Computed values

Sn2PtS6 (space group C2/m), at 6 GPa | rVV10 | computed Eg^dir 1.076 eV
Fe2PtNi5 (space group Cmmm, no. 65), under biaxial strain of +1.5% in the (001) plane | PBEsol | D(E) averaged from about 0.2 eV below to about 0.2 eV above EF 0.796 states/eV per atom | spin polarization near EF -59.82 % | maximum atom-resolved spin moment 2.922 μB | energy relative to the unstrained structure 3.864 meV atom⁻¹ | average in-plane normal stress (+ tensile, − compressive) 3.686 GPa